DFT results

scalar-relativistic r2SCAN predicts that an isolated pair of neutral Ar and Lu atoms (lowest electronic state found, relative to the separate atoms) (remark: not checked against measurements) has an interatomic potential energy U(r) at r = 3.5 Å of 0.043 eV. optB88-vdW//rev-vdW-DF2 predicts that CO2 on the Hf/N-terminated (100) surface of HfN (remark: the same calculation in rev-vdW-DF2 missed its lab check on binding energies; the program warned about an electronic state) has a Gibbs adsorption energy within the harmonic approximation at 200 °C and 10 Pa of -0.67 eV, a Gibbs adsorption energy within the harmonic approximation at 300 °C and 10 Pa of -0.43 eV and a Gibbs adsorption energy within the harmonic approximation at 400 °C and 10 Pa of -0.20 eV. RPBE//rev-vdW-DF2 predicts that the CoCl2 + Al → AlCl + CoCl reaction with all species adsorbed on Co(0001) (remark: this method puts whole depositions too far uphill) has an energy change of the surface reaction, each species adsorbed on its own of -1.12 eV. r2SCAN+rVV10 gives initially bare Ir(111), after adsorbing 7.9 I per nm² (0.76 nm² cell) a broken back-bond count per simulation cell of 0.0.